DFT results

formula & space group & case & functional & remark & static dielectric constant κ & measured \\
\hline
rhombohedral Mg$_{2}$TiSiO$_{6}$ & R3 & P = 3 GPa & DFT (PBE) & - & 14.1 & - \\
alpha-Al2S3 & P61 & -1% biaxial strain in the (0001) plane & DFT (PBE) & - & 8.8 & - \\
monoclinic AlB$_{2}$N$_{3}$ & Cm & - & DFT (PBE) & - & 8.6 & - \\
orthorhombic HfSi$_{3}$O$_{8}$ & C222 & - & r2SCAN meta-GGA & - & 17.1 & - \\
GaI3O9 & P63 & on the lattice of AlI3O9 & DFT (PBEsol) & - & 10.9 & - \\
4H-SiC & P63mc & at 2 GPa & DFT (PBEsol) & - & 10.6 & SiC (4H, P63mc) at ambient pressure: static permittivity 10 \\
LiGaO2 & P41212 & on the lattice of LiAlO2 & DFT (PBEsol) & - & 6.5 & unstrained LiGaO2 (Pna21): static permittivity 8.5 (for longitudinal-wave transducer element) \\
zincblende GaP & F$\bar{4}$3m & +2.4% equibiaxial strain in (001) & DFT (PBE) & doubtful & 13.5 & unstrained GaP (zincblende, F-43m): static permittivity 11.1 (298 K) \\
GaAlP2 & P-4m2 & -0.5% biaxial strain in the (001) plane & DFT (PBE) & - & 11.6 & - \\
trigonal Na$_{3}$BrI$_{2}$ & P$\bar{3}$m1 & +1% equibiaxial strain in (0001) & DFT (PBE) & - & 8.1 & - \\
B1 MgS & - & P = 5 GPa & PBEsol+D3(BJ)-ATM & - & 11.7 & MgS (rock salt, Fm-3m) at ambient pressure: static permittivity 11 \\
tetragonal AlAsO$_{4}$ & I$\bar{4}$ & same cell size and shape as AlPO$_{4}$ & DFT (PBEsol) & - & 4.4 & - \\